DFT results

Compound & Space group & Theory & Volume per atom [Å^3/atom] \\
\hline
tetragonal Bi1 Fe2 Pt3 & I4/mmm & r2SCAN meta-GGA & 17.7 \\
monoclinic Se30 Ta37 & Pm & r²SCAN+D4 & 20.5 \\
cubic La1 N6 P3 & Pa-3 & r2SCAN meta-GGA & 12.8 \\
monoclinic Al2 Cs1 Li1 Se2 Te2 & C2/m & r²SCAN+rVV10 & 31.2 \\
rhombohedral Ca3 N8 Na1 Zr4 & R-3m & r2SCAN meta-GGA & 13.2 \\
Al16O23 & P1 & r²SCAN+rVV10 & 8.9 \\
hexagonal Al1 Fe1 Th1 & P-62m & r2SCAN meta-GGA & 20.0 \\
monoclinic Be1 In2 O6 Si1 & C2 & r2SCAN meta-GGA & 10.8 \\
hexagonal Mg2 N2 Ti3 & P6_3/mmc & r2SCAN meta-GGA & 14.0 \\
tetragonal Mg24 Mo1 O32 V3 Zn4 & P4/mmm & r²SCAN+U & 9.6 \\
monoclinic Hf3 O7 Sn1 & P2_1/c & r2SCAN meta-GGA & 12.7 \\
orthorhombic Au1 Cs1 O2 & Cmcm & r2SCAN meta-GGA & 24.7 \\